Computed values

| crystal | symmetry | system | observed | method | remark | result |
|---|---|---|---|---|---|---|
| monoclinic ThSe3 | P21/m | calculated at 600 K | - | r²SCAN+rVV10 | - | lattice thermal conductivity along the a axis 1.4 W/mK; phonon thermal conductivity along b 2.1 W/mK; c-axis phonon thermal conductivity kph 0.37 W/mK |
| monoclinic Bi4Te3Se3 | Cm | - | - | r²SCAN + spin-orbit coupling | The undoped crystal's own electrons and holes change the coefficient by 10 μV/K or more up to 10¹⁸ per cm³ at 300 K, up to 10¹⁹ at 600 K and up to 10²⁰ at 900 K, and the second set's often at heavier doping and lower temperature too. Those values, of which some even have their sign reversed, hang on the gap, and on giving electrons and holes the same relaxation time. r2SCAN usually makes a gap too narrow. HSE06 gives these bands a gap of 0.21 eV | undoped Seebeck coefficient along the third-best conducting direction at 300 K 273 μV K⁻¹; undoped Seebeck coefficient along the third-best conducting direction at 600 K 270 μV K⁻¹; undoped Seebeck coefficient along the third-best conducting direction at 900 K 236 μV K⁻¹ |
| AgScSe2 | P212121 | - | - | r²SCAN | - | single-axis r.m.s. amplitude of vibration of Sc at 0 K 5.0 pm; single-axis r.m.s. amplitude of vibration of Sc at 300 K 10.6 pm; single-axis r.m.s. amplitude of vibration of Se at 0 K 4.4 pm; single-axis r.m.s. amplitude of vibration of Se at 300 K 10.5 pm; single-axis r.m.s. amplitude of vibration of Ag at 0 K 5.7 pm; single-axis r.m.s. amplitude of vibration of Ag at 300 K 19.0 pm |
| monoclinic MnAsO4 | P21/c | - | - | r²SCAN+U | - | root-mean-square displacement of Mn along one axis at 0 K 0.042 Å; root-mean-square displacement of As along one axis at 0 K 0.035 Å; root-mean-square displacement of O along one axis at 0 K 0.058 Å |
| monoclinic Cu2B2SeS3 | C2 | calculated at 600 K | - | r²SCAN | - | phonon thermal conductivity in the a direction inside one 100 nm grain 2.6 W/mK; grain-interior phonon thermal conductivity parallel to b at 100 nm grain size 2.3 W/mK; c-axis lattice thermal conductivity of a single 100 nm grain 2.5 W/mK |
| BaRuSbO6 | P312 | at 600 K | - | r²SCAN | - | median MFP of heat-carrying phonons 10 nm; thermal-conductivity-weighted median phonon group velocity 2.6 km/s; median phonon lifetime (heat-carrying modes) 4.6 ps |
| monoclinic Cu3TaTeSe2S | Cm | n-type carriers | - | HSE06 + spin-orbit coupling | - | thermopower S with 1e+18 carriers/cm³ at 600 K -708 μV K⁻¹; thermopower S with 1e+19 carriers/cm³ at 600 K -509 μV K⁻¹; thermopower S with 1e+20 carriers/cm³ at 600 K -312 μV K⁻¹; thermopower S with 1e+21 carriers/cm³ at 600 K -120 μV K⁻¹ |
| hexagonal Ba4NiRh2Zn | P-6m2 | XPS Ba 3d signal, reference: barium, in space group 229 | - | r²SCAN | - | binding energy EB (EF = 0) 779.81 eV; core-level shift (CLS) -0.69 eV; core-level shift excluding final-state screening -0.89 eV; relaxation contribution to the binding energy shift 0.20 eV |
| tetragonal SiO2 | I-42d | - | SiO2 (phase not stated): electronic permittivity 2.37 | r²SCAN | - | Raman shift of the strongest line 333 cm-1; percentage of the total Raman spectral area in the strongest line 82; scattering efficiency of the most intense Raman band 49 ×10⁻⁹ per cm per sr; Raman efficiency (total) 60 ×10⁻⁹ per cm per sr; average electronic dielectric constant 2.15 |
| CuAu-I GaAlAs2 | - | - | - | r²SCAN | - | average on-site force constant of Ga 149 N/m; average on-site force constant of Al 164 N/m; average on-site force constant of As 179 N/m |
| orthorhombic LaAuO2 | Immm | calculated at 300 K | - | r²SCAN | - | median MFP of heat-carrying phonons 85 nm; thermal-conductivity-weighted median phonon group velocity 1.9 km/s; median phonon lifetime (heat-carrying modes) 36 ps |
| CdCl2-type NiCl2 | - | calculated at 600 K | - | r²SCAN+U+rVV10 | - | phonon thermal conductivity in the a direction inside one 100 nm grain 6.0 W/mK; grain-interior phonon thermal conductivity parallel to b at 100 nm grain size 6.0 W/mK; c-axis lattice thermal conductivity of a single 100 nm grain 0.53 W/mK |
| tetragonal Ag2ScAlTe4 | I-4 | - | - | r²SCAN+rVV10 | - | root mean square atomic displacement (Ag, ∥ c, 298 K) 0.204 Å; Ag RMS displacement ⊥ c at 298 K 0.203 Å; root mean square atomic displacement (Sc, ∥ c, 298 K) 0.135 Å; Sc RMS displacement ⊥ c at 298 K 0.150 Å; root mean square atomic displacement (Al, ∥ c, 298 K) 0.141 Å; Al RMS displacement ⊥ c at 298 K 0.140 Å |
| hexagonal SrAl2P2 | P63/mmc | calculated at 600 K | - | r²SCAN | - | cubic anharmonicity of the forces at classical thermal amplitudes as a percentage of the harmonic term 24; percentage of the inverse lifetime of heat-carrying phonons due to four-phonon collisions 9; percentage contribution of tunneling to thermal conductivity 3 |
| orthorhombic Ba2OI2 | Ibam | - | - | r²SCAN+rVV10 | - | root-mean-square displacement of Ba along one axis at 298 K 0.132 Å; root-mean-square displacement of O along one axis at 298 K 0.127 Å; root-mean-square displacement of I along one axis at 298 K 0.148 Å |
| trigonal Ba3P6O6N8 | P-3 | - | - | r²SCAN | without LO-TO splitting | highest-frequency Γ mode without LO–TO splitting 1228 cm-1 |